Computed values

compound, method, shortest bond from adsorbate Cl to surface Ru [Å], longest C-H bond length within the adsorbate [Å], C-Cl bond length within the adsorbate [Å]
CH3Cl adsorbed on Al/Ru-terminated RuAl(110), rev-vdW-DF2, 2.49, 1.10, 1.82